Calculated properties

| Crystal | System | Functional | Remark | Result |
|---|---|---|---|---|
| Cu at an Ta site in a-Ru$_{37}$Ta$_{37}$N$_{26}$ | mean across local environments, one per site | r2SCAN meta-GGA | not checked against measurements; a learned potential made the glass; only 1 site gave a value; sites were chosen for an easy hop of the host's atom | E$_{bind}$ to an adjacent Ta vacancy (> 0 for attraction) -0.56 eV; vacancy-assisted diffusion activation energy measured from the Ta self-diffusion value (difference of migration barriers, less the binding to the vacancy) -0.39 eV |
| Y at an Ta site in a-TaC | mean across local environments, one per site | r2SCAN meta-GGA | not checked against measurements; a learned potential made the glass; some hops differ from the host atom's; sites were chosen for an easy hop of the host's atom | E$_{bind}$ to an adjacent Ta vacancy (> 0 for attraction) 0.74 eV |
| Nb at an Ta site in a-Ni$_{50}$Ta$_{50}$ | mean across local environments, one per site | PBEsol on r2SCAN geometries | not checked against measurements; a learned potential made the glass; only 1 site gave a value; sites were chosen for an easy hop of the host's atom | E$_{bind}$ to an adjacent Ta vacancy (> 0 for attraction) -0.07 eV; energy barrier for hopping into an adjacent Ta vacancy 0.03 eV |
| La on Ta's site in amorphous Ta50N32O18 | mean over sites | PBEsol on r2SCAN geometries | not checked against measurements; a learned potential made the glass; some hops differ from the host atom's; only 2 sites gave a value; sites were chosen for an easy hop of the host's atom | E$_{bind}$ to an adjacent Ta vacancy (> 0 for attraction) 1.25 eV; vacancy-assisted diffusion activation energy measured from the Ta self-diffusion value (difference of migration barriers, less the binding to the vacancy) -2.22 eV |
| Cu at an Ta site in a-Ta$_{4}$N$_{5}$ | mean across local environments, one per site | r2SCAN meta-GGA | not checked against measurements; a learned potential made the glass; some hops differ from the host atom's; only 1 site gave a value; sites were chosen for an easy hop of the host's atom | E$_{bind}$ to an adjacent Ta vacancy (> 0 for attraction) -0.84 eV |
| Re at an Ta site in a-Ta$_{75}$Si$_{25}$ | mean across local environments, one per site | PBEsol on r2SCAN geometries | not checked against measurements; a learned potential made the glass; sites were chosen for an easy hop of the host's atom | E$_{bind}$ to an adjacent Ta vacancy (> 0 for attraction) -0.09 eV; energy barrier for hopping into an adjacent Ta vacancy 1.26 eV; vacancy-assisted diffusion activation energy measured from the Ta self-diffusion value (difference of migration barriers, less the binding to the vacancy) 0.94 eV |
| Ge on Ta's site in amorphous Ta4N | mean over sites | RPBE on r2SCAN geometries | not checked against measurements; a learned potential made the glass; some hops don't start from their lowest state; some hops differ from the host atom's; sites were chosen for an easy hop of the host's atom | E$_{bind}$ to an adjacent Ta vacancy (> 0 for attraction) 0.08 eV |
| Sn on Ta's site in amorphous Ta50N32O18 | mean over sites | PBEsol on r2SCAN geometries | not checked against measurements; a learned potential made the glass; some hops differ from the host atom's; sites were chosen for an easy hop of the host's atom | E$_{bind}$ to an adjacent Ta vacancy (> 0 for attraction) 0.18 eV |